When a C atom (in C6H16N2Zr; bonded to 2 H, N and C; one of 2 alike) of the adsorbed product of the step O-H* + O-Zr(NEtMe)3* → (O)2Zr(NEtMe)2* + HNEtMe (earlier: Zr(NEtMe)4 binds at O-H and loses NEtMe as HNEtMe) on hexagonal La2O3(0001) hydroxylated to 10.0 OH groups/nm² (0.83 nm⁻² coverage) is calculated with r²SCAN on r²SCAN+rVV10 geometries (remark: one of several forms of this termination; the surface is metastable, as it has a lower form; the product may have lower forms), the Bader charge of C (ground state) is 0.37 e and the range of the initial-state C 1s shifts over the like atoms (highest less lowest) is 0.17 eV.